Calculated properties

Formula & Case & Method & Remark & Free-surface segregation energy from a substitutional site in bulk MoSi$_{2}$ (negative if bound), solute on the MoSi$_{2}$ fracture surface [eV] \\
\hline
Ni substituting for Mo at the coincidence interface of tetragonal MoSi$_{2}$(110) with Ti-terminated TiN(111) & solute coverage 1 atom per 0.71 nm², 4:9 coincidence cell, 0.1° rotation, TiN strained 0.9% and 0.6% & r²SCAN & not checked against measurements; an idealized interface, with no sites tried inside the TiN; the conductor would break within itself first & -2.89 \\